DFT results

| compound | space group | method | shear modulus [GPa] | Young's modulus E [GPa] |
|---|---|---|---|---|
| triclinic BaAl<sub>2</sub>HfO<sub>6</sub> | P-1, no. 2 | r2SCAN | 48 | 124 |
| trigonal Co<sub>6</sub>ZnGa<sub>5</sub> | P-3m1, no. 164 | r2SCAN | 97 | 244 |
| tetragonal TaMo<sub>4</sub>Si | P4<sub>2</sub>/mmc, no. 131 | r2SCAN | 97 | 258 |
| Fe10O11 | C2 | r2SCAN+U+rVV10 | 53 | 141 |
| YCu8 | R-3m | r2SCAN | 47 | 126 |
| rhombohedral Hf<sub>2</sub>ON<sub>2</sub>H<sub>2</sub> | R-3m, no. 166 | r2SCAN+D4 | 47 | 118 |
| trigonal TiNb<sub>3</sub>O<sub>4</sub> | P-3m1, no. 164 | r2SCAN | 101 | 267 |
| orthorhombic Hf<sub>6</sub>Ti<sub>2</sub>N<sub>9</sub> | Immm, no. 71 | r2SCAN | 155 | 387 |
| AcSBr | Pnma | r2SCAN+rVV10 | 23 | 60 |
| Mg2SnTe2I2 | R-3m | r2SCAN+rVV10 | 14 | 36 |
| cubic MnRuOsSn | F-43m, no. 216 | r2SCAN | 111 | 286 |
| tetragonal HgBe<sub>4</sub>Te<sub>5</sub> | I-4m2, no. 119 | r2SCAN | 33 | 82 |